Calculations on W₂MoCa₄SeO₁₆ in P2 with r²SCAN yield an average bond length from Mo to its 4 closest atoms of 1.781 Å and an average bond length from Se to its 4 closest atoms of 1.662 Å.